formula  space group  system  theory  remark  result
lithium manganese arsenide LiMnAs  P4/nmm, #129  (100)-oriented surface, 9.6 Å slab  PBEsol  not the ground state  density of states within about 0.2 eV of the Fermi level 0.495 states/eV per atom; spin polarisation near the Fermi level -7.97 %; largest spin moment on one atom 2.918 μB
TiB  Pnma  (001) surface, 9.1 Å film  r2SCAN  -  density of states within about 0.2 eV of the Fermi level 0.619 states/eV per atom
HfWTe8  P422  (100) surface, 13.0 Å film  PW91  -  density of states within about 0.2 eV of the Fermi level 0.584 states/eV per atom
TiSn2SSe5  Cm  sheet, 1 layer  PBE  -  density of states within about 0.2 eV of the Fermi level 0.233 states/eV per atom
1T-titanium diselenide  -  isolated sheet, 3-layer  optB88-vdW  -  density of states within about 0.2 eV of the Fermi level 0.295 states/eV per atom
CrSb  -  (10-10) film, about 10 Å thick, with P for the outermost Sb  PBEsol  -  density of states within about 0.2 eV of the Fermi level 0.526 states/eV per atom; spin polarisation near the Fermi level 68.98 %; largest spin moment on one atom 3.666 μB
titanium  -  (0001)-oriented film, thickness ≈ 9 Å, Ta substituted for the outermost Ti  r2SCAN  -  density of states within about 0.2 eV of the Fermi level 1.687 states/eV per atom
palladium nickel silicide PdNiSi2  P21/m, #11  (010)-oriented surface, 6.8 Å slab  PBE  -  density of states within about 0.2 eV of the Fermi level 0.437 states/eV per atom
CoNi3 intermetallic  I4/mmm, #139  (100)-oriented surface, 6.9 Å slab  PBEsol  -  density of states within about 0.2 eV of the Fermi level 1.519 states/eV per atom; spin polarisation near the Fermi level -75.45 %; largest spin moment on one atom 1.886 μB
Ti2VC2N  I4mm  (110) surface, 4.2 Å film  PBEsol  -  density of states within about 0.2 eV of the Fermi level 0.485 states/eV per atom
barium calcium gallium phosphide BaCaGa4P4  P-3m1, #164  -  PBE  -  density of states within about 0.2 eV of the Fermi level 0.042 states/eV per atom; shear modulus (Hill average) 43.28 GPa; Young's modulus (Hill average) 104.3 GPa; elastic constant C11 117.6 GPa; elastic constant C12 30.24 GPa; elastic constant C13 29.00 GPa
indium  I-43d, #220  -  LDA  -  density of states within about 0.2 eV of the Fermi level 0.525 states/eV per atom
GeSi2C2Sn  Imm2, #44  -  rev-vdW-DF2  -  density of states within about 0.2 eV of the Fermi level 0.241 states/eV per atom
vanadium platinum selenide VPt2Se6  C2/m, #12  isolated sheet, 1L  PBE+D3(BJ)  -  density of states within about 0.2 eV of the Fermi level 0.584 states/eV per atom; spin polarisation near the Fermi level 76.26 %; largest spin moment on one atom 1.221 μB
hafnium tantalum nitride HfTaN2  P-6m2, #187  (11-20)-oriented surface, 6.0 Å slab  LDA  -  density of states within about 0.2 eV of the Fermi level 0.438 states/eV per atom
niobium tungsten oxide NbWO4  Cm, #8  isolated sheet, 1L  PBE+D3(BJ)  -  density of states within about 0.2 eV of the Fermi level 0.337 states/eV per atom